Simulation summary

LAK on r²SCAN geometries gives an In atom (with a share of the trapped electrons; neighbours O at 2.19, 2.20, 2.21, 2.26 and 2.28 Å; nearest metal Zn at 2.82 Å; 6.67 Å from the defect) at interstitial H (charge -1; as a hydroxyl; nearest metals Zn at 2.7 Å, In at 2.7 Å, Zn at 2.8 Å, Zn at 3.1 Å and Zn at 3.1 Å) in amorphous In-Zn-O with In:Zn = 1:2 (remark: such values missed their lab check, which had only other elements; a learned potential made the glass; it may ionize in a larger cell; metals trap two of the electrons, and in HSE06 such forms are almost never as stable as charge +1; includes a lasting rearrangement of the glass) a ¹¹⁵In nuclear quadrupole coupling constant (C_Q) of -137 MHz and an EFG asymmetry parameter η of 0.52.
LAK on r²SCAN geometries predicts that an In atom (with a share of the trapped electrons; neighbours O at 2.14, 2.20, 2.20, 2.28 and 2.30 Å; nearest metal In at 3.14 Å; 2.22 Å from the defect) at an O vacancy (charge 0; the missing O was bonded to 4 In; nearest metals In at 2.0 Å, In at 2.2 Å, In at 2.5 Å, In at 2.5 Å and In at 3.4 Å) in In2O3 with an amorphous structure (remark: such values missed their lab check, which had only other elements; a learned potential made the glass; it may ionize in a larger cell; the sign means little, as η is near 1) has a ¹¹⁵In nuclear quadrupole coupling constant (C_Q) of 141 MHz and an EFG asymmetry parameter η of 0.88.
LAK on r²SCAN geometries predicts that an In atom (bonded to 5 O at 2.10 to 2.16 Å) in amorphous In-Zn-O with In:Zn = 2:1 (defect-free, melt-quenched sample 4) (remark: such values missed their lab check, which had only other elements; a learned potential made the glass) has a ¹¹⁵In nuclear quadrupole coupling constant (C_Q) of 142 MHz.
HSE06 on r²SCAN geometries predicts that an In atom (bonded to 6 O; 3.33 Å from the defect) at interstitial H (charge -1; as H on metal; nearest metals Ga at 1.6 Å, In at 1.9 Å, Ga at 2.9 Å, In at 3.3 Å and Ga at 3.4 Å) in amorphous oxide with a metal composition of In:Ga:Zn = 2:3:1 (remark: such values missed their lab check, which had only other elements; a learned potential made the glass; usually not the lowest form at this charge; includes a lasting rearrangement of the glass) has a ¹¹⁵In nuclear quadrupole coupling constant (C_Q) of 91 MHz.
LAK on r²SCAN geometries predicts that an In atom (bonded to 5 O; 2.97 Å from the defect) at an O vacancy (charge +2; the missing O was bonded to 4 In; nearest metals In at 2.1 Å, In at 2.2 Å, In at 2.5 Å, In at 2.7 Å and In at 3.0 Å) in amorphous oxide with a metal composition of In:Ga:Zn = 10:1:1 (remark: such values missed their lab check, which had only other elements; a learned potential made the glass; includes a lasting rearrangement of the glass) has a ¹¹⁵In nuclear quadrupole coupling constant (C_Q) of 256 MHz.
HSE06 on r²SCAN geometries predicts that an In atom (bonded to 6 O; 3.74 Å from the defect) at an O vacancy (charge +2; the missing O was bonded to 2 In, 1 Ga and 1 Zn; nearest metals Zn at 2.3 Å, In at 2.5 Å, In at 2.7 Å, Ga at 2.9 Å and In at 3.1 Å) in amorphous oxide with a metal composition of In:Ga:Zn = 3:1:1 (remark: such values missed their lab check, which had only other elements; a learned potential made the glass) has a ¹¹⁵In nuclear quadrupole coupling constant (C_Q) of 255 MHz.
r2SCAN gives an In atom (bonded to 5 O; 3.48 Å from the defect) at an O vacancy holding one H (charge -1; as H on metal; the missing O was bonded to 3 In; nearest metals In at 1.9 Å, In at 2.0 Å, In at 2.4 Å, In at 3.0 Å and Ga at 3.5 Å) in amorphous oxide with a metal composition of In:Ga:Zn = 3:2:1 (remark: such values missed their lab check, which had only other elements; a learned potential made the glass; metals trap two of the electrons, and in HSE06 such forms are almost never as stable as charge +1) a ¹¹⁵In nuclear quadrupole coupling constant (C_Q) of -100 MHz and an EFG asymmetry parameter η of 0.61.
LAK on r²SCAN geometries predicts that an In atom (bonded to 5 O; 3.61 Å from the defect) at an O vacancy holding one H (charge +1; as H on metal; the missing O was bonded to 2 Ga; nearest metals Ga at 1.8 Å, Ga at 2.0 Å, Ga at 2.7 Å, In at 3.3 Å and In at 3.6 Å) in amorphous In-Ga-O with In:Ga = 1:2 (remark: such values missed their lab check, which had only other elements; a learned potential made the glass) has a ¹¹⁵In nuclear quadrupole coupling constant (C_Q) of -236 MHz.
LAK on r²SCAN geometries predicts that an In atom (bonded to 4 O; to 5 O without the defect; 2.63 Å from the defect) at an O vacancy (charge +2; the missing O was bonded to 3 In and 1 Ga; nearest metals In at 2.3 Å, Ga at 2.4 Å, In at 2.6 Å, In at 2.8 Å and In at 3.8 Å) in amorphous In-Ga-O with In:Ga = 1:1 (remark: such values missed their lab check, which had only other elements; a learned potential made the glass) has a ¹¹⁵In nuclear quadrupole coupling constant (C_Q) of 255 MHz.
HSE06 on r²SCAN geometries predicts that an In atom (bonded to 5 O; to 7 O without the defect; 2.69 Å from the defect) at an O vacancy (charge +2; the missing O was bonded to 4 In; nearest metals In at 2.2 Å, In at 2.4 Å, In at 2.7 Å, In at 2.7 Å and In at 3.3 Å) in amorphous In-Ga-O with In:Ga = 3:1 (remark: such values missed their lab check, which had only other elements; a learned potential made the glass; includes a lasting rearrangement of the glass) has a ¹¹⁵In nuclear quadrupole coupling constant (C_Q) of 161 MHz.
r2SCAN gives an In atom (bonded to 4 O and 1 H; to 6 O without the defect; 1.92 Å from the defect) at an O vacancy holding one H (charge -1; as H on metal; the missing O was bonded to 3 In and 1 Ga; nearest metals Ga at 1.8 Å, In at 2.2 Å, In at 2.4 Å, In at 2.5 Å and Ga at 3.4 Å) in amorphous In-Ga-Zn oxide (In:Ga:Zn = 2:1:2) (remark: such values missed their lab check, which had only other elements; a learned potential made the glass; it may ionize in a larger cell; metals trap two of the electrons, and in HSE06 such forms are almost never as stable as charge +1) a ¹¹⁵In nuclear quadrupole coupling constant (C_Q) of 237 MHz and an EFG asymmetry parameter η of 0.10.
HSE06 on r²SCAN geometries predicts that an In atom (bonded to 6 O; 2.18 Å from the defect) at an O vacancy with one H 3.7 Å away (charge +1; as H on metal; the missing O was bonded to 3 In and 2 Zn; the metals nearest to the vacant site are Zn at 2.2 Å, In at 2.2 Å, In at 2.3 Å, In at 2.5 Å and Zn at 2.5 Å) in amorphous In-Ga-Zn oxide (In:Ga:Zn = 2:1:3) (remark: such values missed their lab check, which had only other elements; a learned potential made the glass) has a ¹¹⁵In nuclear quadrupole coupling constant (C_Q) of 145 MHz.
r2SCAN gives an In atom (with a share of the trapped electrons; neighbours O at 2.05, 2.12 and 2.18 Å; nearest metal In at 2.81 Å; 3.8 Å from the defect) at interstitial H (charge -1; as a hydroxyl; nearest metals In at 2.6 Å, In at 2.6 Å, In at 2.7 Å, Ga at 3.1 Å and In at 3.1 Å) in amorphous oxide with a metal composition of In:Ga:Zn = 4:1:1 (remark: such values missed their lab check, which had only other elements; a learned potential made the glass; metals trap two of the electrons, and in HSE06 such forms are almost never as stable as charge +1; includes a lasting rearrangement of the glass) a ¹¹⁵In nuclear quadrupole coupling constant (C_Q) of -277 MHz and an EFG asymmetry parameter η of 0.65.
r²SCAN with semicore states predicts that an In atom (bonded to 6 O at 2.09 to 2.32 Å) in amorphous In-Ga oxide (In:Ga = 2:1) (defect-free, quenched sample 5) (remark: such values missed their lab check, which had only other elements; a learned potential made the glass; the sign means little, as η is near 1) has a ¹¹⁵In nuclear quadrupole coupling constant (C_Q) of -201 MHz.
HSE06 on r²SCAN geometries predicts that an In atom (bonded to 5 O; to 4 O without the defect; 3.43 Å from the defect) at interstitial H (charge +1; as a hydroxyl; nearest metals In at 2.6 Å, In at 2.7 Å, In at 2.8 Å, In at 2.9 Å and In at 3.0 Å) in amorphous In-Zn-O with In:Zn = 5:1 (remark: such values missed their lab check, which had only other elements; a learned potential made the glass) has a ¹¹⁵In nuclear quadrupole coupling constant (C_Q) of 322 MHz.
r2SCAN gives an In atom (bonded to 6 O; 3.99 Å from the defect) at an O vacancy holding one H (charge +1; as H on metal; the missing O was bonded to 1 In and 2 Ga; nearest metals Ga at 1.6 Å, Ga at 2.0 Å, In at 2.5 Å, Ga at 3.3 Å and Ga at 3.6 Å) in amorphous In-Ga oxide (In:Ga = 1:5) (remark: such values missed their lab check, which had only other elements; a learned potential made the glass; the sign means little, as η is near 1) a ¹¹⁵In nuclear quadrupole coupling constant (C_Q) of 186 MHz and an EFG asymmetry parameter η of 0.94.
LAK on r²SCAN geometries predicts that an In atom (bonded to 5 O at 2.10 to 2.18 Å) in amorphous oxide with a metal composition of In:Ga:Zn = 2:1:1 (defect-free, melt-quenched sample 8) (remark: such values missed their lab check, which had only other elements; a learned potential made the glass) has a ¹¹⁵In nuclear quadrupole coupling constant (C_Q) of 221 MHz.
LAK on r²SCAN geometries predicts that an In atom (bonded to 5 O and 1 H; to 6 O without the defect; 1.94 Å from the defect) at an O vacancy holding one H (charge +1; as H on metal; the missing O was bonded to 2 In and 2 Zn; nearest metals Zn at 1.9 Å, In at 2.0 Å, Zn at 2.3 Å, In at 2.4 Å and Ga at 3.4 Å) in amorphous InGaZnO4 cooled from the melt at 3 K/ps (remark: such values missed their lab check, which had only other elements; a learned potential made the glass) has a ¹¹⁵In nuclear quadrupole coupling constant (C_Q) of 182 MHz.
HSE06 on r²SCAN geometries gives an In atom (bonded to 6 O; 3.62 Å from the defect) at an O vacancy (charge 0; the missing O was bonded to 3 In and 1 Ga; nearest metals In at 1.5 Å, Ga at 1.8 Å, In at 2.3 Å, In at 2.4 Å and Zn at 3.0 Å) in amorphous oxide with a metal composition of In:Ga:Zn = 3:1:2 (remark: such values missed their lab check, which had only other elements; a learned potential made the glass; it may ionize in a larger cell) a ¹¹⁵In nuclear quadrupole coupling constant (C_Q) of 236 MHz.
r²SCAN with semicore states predicts that an In atom (bonded to 5 O at 2.07 to 2.15 Å) in amorphous oxide with a metal composition of In:Ga:Zn = 5:1:3 (defect-free, melt-quenched sample 5) (remark: such values missed their lab check, which had only other elements; a learned potential made the glass) has a ¹¹⁵In nuclear quadrupole coupling constant (C_Q) of 219 MHz.
HSE06 on r²SCAN geometries predicts that an In atom (bonded to 4 O; to 5 O without the defect; 2.36 Å from the defect) at an O vacancy holding one H (charge +1; as H on metal; the missing O was bonded to 3 In and 1 Ga; nearest metals Ga at 1.7 Å, In at 2.4 Å, In at 2.4 Å, In at 2.8 Å and Zn at 3.5 Å) in amorphous oxide with a metal composition of In:Ga:Zn = 5:1:6 (remark: such values missed their lab check, which had only other elements; a learned potential made the glass) has a ¹¹⁵In nuclear quadrupole coupling constant (C_Q) of 280 MHz.
r2SCAN gives an In atom (bonded to 6 O; 3.55 Å from the defect) at interstitial H (charge -1; as a hydroxyl; nearest metals Zn at 2.5 Å, Zn at 2.6 Å, Zn at 2.7 Å, In at 2.9 Å and Zn at 3.2 Å) in amorphous In-Zn oxide (In:Zn = 1:1) (remark: such values missed their lab check, which had only other elements; a learned potential made the glass; it may ionize in a larger cell; metals trap two of the electrons, and in HSE06 such forms are almost never as stable as charge +1) a ¹¹⁵In nuclear quadrupole coupling constant (C_Q) of -137 MHz and an EFG asymmetry parameter η of 0.22.